According to DFT-LDA, a Cu substitutional on In (CuIn) in Bi2Te3-type In2Te3 (1 in 14) (remark: doubtful: it includes the strain energy of another functional's geometry) has a substitution energy of 1.18 eV. According to AM05, a Ga substitutional on Ge (GaGe) in Ca3Ge4Ru4 (#217) (1 in 12) (remark: doubtful: it includes the strain energy of another functional's geometry) has a substitution energy of 0.60 eV. At the MACE-MPA-0+D3(BJ) (machine-learned potential) level, As substituting for Se (site 2 of 2) in W2SSe2Te (P3m1) (1 in 8) shows a substitution energy of 1.12 eV. At the r2SCAN+D3(BJ)-ATM level, a Sc substitutional on Hf (ScHf) (4-fold site) in ordered Hf0.5Zr0.5S1.5Te0.5 (#10) (1 in 4) shows a substitution energy of -0.20 eV. At the HSE06 hybrid DFT level, a Hf substitutional on Ti (HfTi) (6-fold site) in Nb3Si4Ti3 (#38) (1 in 9) (remark: doubtful: it includes the strain energy of another functional's geometry) shows a substitution energy of 0.14 eV. According to PET-OMat-S (machine-learned potential), a Hf substitutional on Sr (HfSr) in O3RuSr (#140) (1 in 8) has a substitution energy of -0.94 eV. At the vdW-DF3-opt2 level, As substituting for Si in Sc3Si2 (P4/mbm) (1 in 12) (remark: doubtful: it includes the strain energy of another functional's geometry) shows a substitution energy of -0.94 eV. According to DFT (PBEsol), Cr substituting for Mn (site 1 of 2) in Mn2FeTaO6 (R3) (1 in 8) has a substitution energy of -0.48 eV. At the PET-OMat-S (machine-learned potential) level, Sb substituting for Ti in δ′-Ti2N (I41/amd) (1 in 20) shows a substitution energy of 4.02 eV. According to r2SCAN meta-GGA, a Mo substitutional on Nb (MoNb) (next to 12 Co, 1 Nb and 3 Pt) in Co8Nb3Pt (#156) (1 in 9) (remark: not the ground state; doubtful) has a substitution energy of 0.88 eV. At the r2SCAN+D3(BJ) level, a S substitutional on Se (SSe) (site 1 of 2) in Hg3Se4Tl2 (#15) (1 in 16) shows a substitution energy of -0.04 eV. According to LAK, Zn substituting for Cd in CdB2GeO6 (R-3) (1 in 4) (remark: doubtful: it includes the strain energy of another functional's geometry) has a substitution energy of 0.16 eV. According to r2SCAN meta-GGA, a Sb substitutional on Ni (SbNi) in In3Ni2 (#164) (1 in 12) (remark: doubtful) has a substitution energy of 2.42 eV. At the r2SCAN meta-GGA level, P substituting for S in Hf4SeS (P-6m2) (1 in 4) shows a substitution energy of 0.54 eV. According to HSE06 hybrid DFT, a Sc substitutional on Ag (ScAg) in 3R-AgInO2 (1 in 7) (remark: doubtful: it includes the strain energy of another functional's geometry) has a substitution energy of -2.45 eV. According to HSE06+D3(BJ), P substituting for S (site 4 of 4) in TaW3S8 (Imm2) (1 in 16) (remark: doubtful: it includes the strain energy of another functional's geometry) has a substitution energy of 2.26 eV. At the r2SCAN meta-GGA level, a Cl substitutional on O (ClO) in ILaNa2O6 (#148) (1 in 18) shows a substitution energy of 1.22 eV. At the HSE06 hybrid DFT level, a Ta substitutional on Nb (TaNb) (site 2 of 5) in CCrN5Nb5 (#6) (1 in 10) (remark: not the ground state; doubtful: it includes the strain energy of another functional's geometry) shows a substitution energy of 0.10 eV. At the optB88-vdW level, an Al substitutional on Mg (AlMg) in ordered Mg0.2Hg0.4Zn0.4Te (#119) (1 in 5) (remark: doubtful: it includes the strain energy of another functional's geometry) shows a substitution energy of 1.13 eV. At the TM level, a Cd substitutional on Ag (CdAg) in AgIrMo5Ti (#25) (1 in 4) (remark: doubtful: it includes the strain energy of another functional's geometry) shows a substitution energy of -0.11 eV. According to DFT (PBEsol), a vanadium substitutional on Mn in Al2FeHf2Ir2Mn (#115) (1 in 4) (remark: doubtful) has a substitution energy of 0.23 eV. According to MS0, Ga substituting for Ge (next to 1 S) in Ge2STe (Pmc21) (1 in 16) (remark: doubtful: it includes the strain energy of another functional's geometry) has a substitution energy of -0.03 eV. At the DFT (PBEsol) level, a Hf substitutional on Nb (HfNb) (14-fold site) in NNb3 (#62) (1 in 24) shows a substitution energy of -0.36 eV. According to r2SCAN+SOC, an Au substitutional on Mo (AuMo) in γ-CMo (#187) (1 in 18) (remark: doubtful: it includes the strain energy of another functional's geometry) has a substitution energy of 5.09 eV. At the PET-OMat-S (machine-learned potential) level, Bi substituting for Al (site 3 of 3) in WAl5 (P6322) (1 in 30) shows a substitution energy of 2.92 eV. According to DFT (PBEsol), a Ge substitutional on C (GeC) in Al2CMn2Y (#123) (1 in 4) has a substitution energy of 0.30 eV. At the SevenNet-l3i5 (machine-learned potential) level, a Br substitutional on S (BrS) (site 2 of 2) in S2Ta (#166) (1 in 16) (remark: doubtful: it includes the strain energy of another functional's geometry) shows a substitution energy of 0.22 eV. According to r2SCAN meta-GGA, a Zn substitutional on Pt (ZnPt) in Pd3PtSr2 (#166) (1 in 4) has a substitution energy of 0.65 eV. At the r2SCAN+SOC level, In substituting for Si (site 2 of 5) in SnSi5 (Cmc21) (1 in 30) shows a substitution energy of 0.73 eV. According to r2SCAN+D3(BJ), a Te substitutional on S (TeS) in BaMgO8S2 (#148) (1 in 8) has a substitution energy of 4.12 eV. According to PET-MAD-S 1.6 (machine-learned potential), an Al substitutional on Si (AlSi) in Cu3SiY2 (#25) (1 in 4) has a substitution energy of 0.70 eV. According to r2SCAN+rVV10, a Li substitutional on Cu (LiCu) (site 2 of 3) in AlCuTi (#38) (1 in 12) (remark: doubtful: it includes the strain energy of another functional's geometry) has a substitution energy of 1.00 eV.